Calculated properties

formula & case & method & remark & result \\
\hline
H_i defect in amorphous In-Si oxide, cation ratio In:Si = 5:1 & 155-atom sample no. 4, Fermi level at the conduction band minimum, against ½H2 & DD-PBE0 & a learned potential made the glass; not checked against measurements; includes a lasting rearrangement of the glass & formation energy of a hydroxyl with two nearby trapped electrons at the most stable site in charge state -1 -0.35 eV \\
interstitial hydrogen in amorphous indium tin zinc oxide (In:Sn:Zn = 4:1:1) & 150-atom sample no. 1, Fermi level at the conduction band minimum, against ½H2 & HSE & a learned potential made the glass; not checked against measurements; includes a lasting rearrangement of the glass & formation energy of a hydroxyl with two nearby trapped electrons at the most stable site in charge state -1 0.25 eV \\
interstitial H in amorphous In-Ti oxide (In:Ti = 5:1) & 155-atom sample no. 4, Fermi level at the conduction band minimum, against ½H2 & HISS & a learned potential made the glass; not checked against measurements & formation energy of the energetically most favourable site, charge +1 -0.47 eV; minimum E_form over sites (q = -1, non-hydride structures omitted at q = -1) -0.01 eV \\
H_i defect in amorphous In-W oxide, cation ratio In:W = 5:1 & 165-atom sample no. 1, Fermi level at the conduction band minimum, against ½H2 & HSE06 (relaxed in HSE06) & a learned potential made the glass; not checked against measurements & formation energy of the energetically most favourable site, charge +1 -0.96 eV; minimum E_form over sites (q = -1, non-hydride structures omitted at q = -1) 0.35 eV \\
interstitial H in amorphous In-Ga-Sn oxide (In:Ga:Sn = 4:1:1) & 155-atom sample no. 4, Fermi level at the conduction band minimum, against ½H2 & HSE06 (relaxed in HSE06) & a learned potential made the glass; not checked against measurements; includes a lasting rearrangement of the glass & formation energy of a hydroxyl with two nearby trapped electrons at the most stable site in charge state -1 0.48 eV \\
interstitial H in amorphous In2O3 (in cells of 150 atoms) & 150-atom sample no. 4, Fermi level at the conduction band minimum, against ½H2 & HSE & a learned potential made the glass; not checked against measurements; includes a lasting rearrangement of the glass & formation energy of a hydroxyl with two nearby trapped electrons at the most stable site in charge state -1 0.19 eV \\